{"formula": "gas-phase reaction VCl4 → VCl3 + Cl", "xc": "PBE0-D3(BJ)", "V-Cl bond distance to the departing ligand in the reactant complex [Å]": 2.125, "total Mayer-Wiberg bond order to the leaving ligand": 1.05, "reciprocal of the compliance constant of the bond that breaks [N/m]": 277, "total Bader charge of the departing ligand in the reactant complex [e]": -0.47, "vertical electronic dissociation energy (unrelaxed fragments) [kJ mol⁻¹]": 333}